Simulation summary

Compound, Symmetry, System, Theory, Result, experiment
calcium metasilicate, R-3c, -, DFT (PBEsol), elastic constant C33 84.11 GPa; elastic constant C44 33.96 GPa; Poisson's ratio (Hill average) 0.302; longitudinal speed of sound in a polycrystal 6.597 km/s; transverse speed of sound in a polycrystal 3.511 km/s; elastic Debye temperature 489.6 K, "CaSiO3 (wollastonite, P-1): longitudinal speed of sound 7.48 km/s, transverse speed of sound 4.26 km/s, Debye temperature 594 K (from elastic constants)"
AsBaLi, P-6m2, at 0.5 GPa, DFT (r2SCAN), mean electron mass 0.20 m_e, -
antifluorite Na2Se, Fm-3m, at 0.5 GPa, DFT-LDA, mean electron mass 0.22 m_e, -
AlIn3, I4/mmm, -, DFT (r2SCAN), density 6.420 g/cm³; mean distance to the nearest neighbour 3.183 Å; lattice constant a 4.781 Å; lattice constant c 8.406 Å; mean distance from In to its 12 nearest neighbours 3.249 Å; mean distance from Al to its 12 nearest neighbours 3.249 Å, -
InN2Sc, R3m, -, DFT (PBEsol), elastic constant C33 228.1 GPa; elastic constant C44 35.08 GPa; Poisson's ratio (Hill average) 0.354; longitudinal speed of sound in a polycrystal 6.208 km/s; transverse speed of sound in a polycrystal 2.953 km/s; elastic Debye temperature 402.7 K, -
TaV3, Fm-3m, -, WC, density of states within about 0.4 eV of the Fermi level 1.551 states/eV per atom, -
CoAs, P63/mmc, -, DFT (r2SCAN), "density of states within about 0.2 eV of the Fermi level 0.568 states/eV per atom; mean Fermi velocity 5.107 10⁵ m/s; Drude plasma energy (mean over directions) 5.891 eV; Drude plasma energy (in the basal plane) 6.122 eV; Drude plasma energy (along c) 5.399 eV; resistivity times mean free path, ρλ (mean over directions) 8.188 10⁻¹⁶ Ω m²", -
Al3P2As, P3m1, -, DFT-LDA, bulk modulus 85 GPa, -